{"formula": "bare Cu(111)", "case": "bis(ethylcyclopentadienyl)ruthenium adsorbed on a full inhibitor layer of diethyl sulfide (bound by Et2S → C4H9S* + ½ H2; 2.7 per nm²), less one molecule per cell,, 1.48 nm² cell", "xc": "r2SCAN+rVV10", "minimum C(molecule)–Cu(surface) distance [Å]": 2.77, "height of the precursor Ru atom above the topmost heavy atom of the undisturbed layer [Å]": 1.1, "total Bader charge of the adsorbed molecule [e]": -0.05}